Calculated properties

(201) Th₄Si₃S surface in Cmmm by r²SCAN (remark: on (201), N next to Th, H to Si and Th) → barrier to splitting adsorbed NH3 in r2SCAN 0.92 eV, transition-state energy for splitting NH3 in r2SCAN -0.136 eV, energy of NH3's fragments side by side in r2SCAN -0.97 eV